At the derived from G0W0 with the Bethe-Salpeter equation (from r²SCAN) level, ScLiO2 [I4_1/amd, No. 141] shows a computed optical bandgap mismatch relative to a target of 5.2 eV of 1.06 eV. At the derived from G0W0 with the Bethe-Salpeter equation (from r²SCAN) level, Al2MgH8 [P2, No. 3] shows a computed optical bandgap mismatch relative to a target of 5.2 eV of 0.27 eV.